At the PBE0 level, C on O's site next to a vacancy of O in monoclinic ZrO2 in P21/c (remark: C_O–v_O(+6) may not be converged) shows a (6+/0) thermodynamic transition level above the valence band edge of 2.98 eV.
According to r2SCAN with HSE06 band edges, Zn on Mg's site in MgHgZn2S4 in I-42m (in the growth that favours it most) (remark: further charges may be stable) has an E_f(q = +2, EF = E_VBM) of -0.18 eV and an E_f(q = 0, EF = E_VBM) of -0.04 eV.
At the r2SCAN+rVV10 level, an excess electron self-trapped as a small polaron in monoclinic Rb3Tl2I5 in C2/m shows a polaron stabilization energy of 0.31 eV, a level position below the CBM of 1.23 eV and a lattice distortion energy of 0.92 eV.
At the r2SCAN+rVV10 level, the (210) surface plane of cubic Cs3SbS3 in P213 (outermost layer Cs, subsurface 2 S) shows a workfunction of 2.68 eV.
According to r2SCAN with HSE06 band edges, a vacancy on the O sublattice (V(O)) in monoclinic bismuth dioxide (BiO2) in C2/c (Wyckoff site 8f, x = 0.09, y = 0.08, z = 0.98, chemical potentials fixed by the decomposition phases) (remark: further charges may be stable) has a formation energy with the Fermi level at midgap of 0.63 eV.
According to r2SCAN with HSE06 band edges, Cr incorporated on the Ga sublattice (Cr(Ga)) in monoclinic Y4Ga2O9 in P21/c (site 4e, (x, y, z) = (0.45, 0.17, 0.12), μ limit with the lowest defect E_form) has a formation energy with the Fermi level at midgap of 0.54 eV.
At the DFT-r2SCAN level, the (311) surface plane of rock-salt silver fluoride (outermost layer half a plane of F, subsurface Ag) shows a surface energy of 0.41 J m-2.
At the DFT-r2SCAN level, diffusion of interstitial vanadium in rhombohedral lanthanum aluminate (LaAlO3) in R-3c (rhombohedral, q = +2, unpaired electrons: 3) shows a migration barrier Em in the [1 2 -1] direction of 0.85 eV and an upper-bound estimate of the three-dimensional migration energy barrier of 0.93 eV.
According to r2SCAN with HSE06 band edges, P incorporated on the C sublattice (P(C)) in monoclinic Ho2Si4CN6 in P21/c (remark: further charges may be stable) has a full width at half maximum of the emission band at room temperature for hole capture at charge 0 of 0.52 eV.
At the r2SCAN+rVV10 level, ZnV2O2F8 in P-1 shows a layer thickness between outermost atomic planes of 6.05 angstrom, a repeat distance per layer in the bulk of 6.49 angstrom and a nearest atom-pair distance across the interlayer gap of 2.89 angstrom.
According to DFT-r2SCAN, the (110) surface plane of tetragonal BiCu2O4 in I41/a (outermost layer O, subsurface Bi and, on the other side, outermost layer O, subsurface 2 Cu) has an averaged surface energy E_surf of 0.96 J m-2 and a mean tensile surface stress averaged over in-plane directions of 0.6 N/m.
According to r2SCAN with HSE06 band edges, Al incorporated on the Si sublattice (Al(Si)) in orthorhombic iron disilicide (16g site at (0.13, 0.04, 0.73)) has an unpaired-electron count n_unp at a net charge of 0 of 1 and an unpaired-electron count n_unp at a net charge of -1 of 0.00.
At the r2SCAN+rVV10 with HSE06 band edges level, a vacancy on the Se sublattice (V(Se)) in monoclinic Hg2ZnSe3 in Cc (4a site at x = 0.15, y = 0.09, z = 0.39, growth conditions giving the lowest defect formation energy) (remark: further charges may be stable) shows a formation energy with the Fermi level at midgap of 0.88 eV.
According to r2SCAN+rVV10 with HSE06 band edges, F incorporated on the Se sublattice (F(Se)) in orthorhombic CsTmZnSe3 in Cmcm (at (0, 0.38, 0.56), Wyckoff 8f) has a zero-phonon transition energy for hole capture by the q = -1 defect of 1.97 eV, a Franck–Condon relaxation energy on hole trapping by the -1 charge state of 0.89 eV, an average vibrational quantum for hole capture by a center of charge -1 of 21 meV, a lower bound on the HR factor for hole capture at charge -1 of 42.8, a ΔEb (classical, nonradiative hole capture, q = -1) of 0.33 eV and a PL peak position for radiative hole capture by the -1 charge state of 1.08 eV.
According to DFT-HSE06, a defect pair of N incorporated on the C sublattice and F incorporated on the C sublattice (N(C)–F(C)) in 4H-silicon carbide (remark: F_C–N_C(+4) may not be converged) has a (4+/2+) thermodynamic transition level above the valence band edge of 0.65 eV and a (4+/2+) thermodynamic transition level below the conduction band edge of 2.49 eV.
At the r2SCAN with HSE06 band edges level, a H interstitial defect (H(i)) in monoclinic Tb3ONSe2 in C2/m (in the growth limit that most favours this defect) shows a formation energy with the Fermi level at midgap of 0.54 eV.